## Au1 Ga1 (No. 194)
HSE06 hybrid DFT results
remark: doubtful: it includes the strain energy of another functional's geometry
formation energy: -0.19 eV/atom

## S3 Se2 Te3 Zn8 (No. 6), neutral Te vacancy ($\mathrm{V_{Te}}$) (site 3 of 3), supercell size: 32 atoms, reference: pure elements
HSE06 hybrid DFT results
remark: doubtful: it includes the strain energy of another functional's geometry
formation energy: 2.74 eV

## In3 Zn2 (No. 194), Hg-on-In substitution ($\mathrm{Hg_{In}}$) (10-fold site), on 1 of 18 sublattice sites
r²SCAN+SOC results
density of states within about 0.4 eV of the Fermi level: 0.352 states/eV per atom

## As1 Ba4 Cu4 P2 Sb1 (No. 44)
GGA-PBEsol results
computed band gap: 0.00 eV

## Ba3SiS3O2 (Cmm2)
TASK results
remark: doubtful
hole mass (harmonic mean over directions): 0.715 m_e

## Mg2CdHgTe4 (P3m1), (11-20) surface, 11.4 Å film
vdW-DF2 results
electron affinity: 3.84 eV

## chromium phosphide (No. 109), (100) slab, 6.0 Å thin film
GGA-PBEsol results
remark: doubtful
net magnetic moment: 0.07 μB/atom

## Hf1 S1 Se1 (No. 11), free-standing 2D crystal, 2-layer stack
r²SCAN+D3(BJ) results
electron affinity: 5.02 eV

## KGaH2 (Cmcm)
GGA-PBEsol results
computed smallest direct gap: 1.198 eV

## Cl7 Mo2 O2 Tl1 (No. 2)
TASK results
largest spin moment on one atom: 0.991 μB

## gadolinium aluminate (No. 167), neutral Gd-on-Al antisite ($\mathrm{Gd_{Al}}$), supercell size: 40 atoms, reference: pure elements
MACE-MPA-0 (machine-learned potential) results
formation energy: 2.61 eV

## Cd1 Cs2 Mg1 P2 (No. 115), neutral P vacancy ($\mathrm{V_{P}}$), cell size N$_{atoms}$ = 24
DD-r²SCANH results
computed gap between filled and empty levels: 0.000 eV

## Cr3CoTe4Br4 (P1)
r²SCAN+rVV10 results
largest spin moment on one atom: 3.334 μB

## Ge1 N2 Sr1 (No. 14), (001) slab, 10.5 Å thin film
HSE12s+SOC results
computed smallest direct gap: 2.553 eV

## C4 Nb1 Ta4 (No. 87), (001) slab, 6.7 Å thin film
r2SCAN meta-GGA results
surface energy: 1.90 J/m2

## Ga1 Mg2 Rh1 (No. 194), neutral Rh-on-Mg antisite ($\mathrm{Rh_{Mg}}$), supercell size: 32 atoms, reference: pure elements
r2SCAN meta-GGA results
formation energy: -0.50 eV